crystal  symmetry  functional  magnetic moment [μB per atom]
Fe1 O5 Se1  P4/n  r2SCAN+U  0.00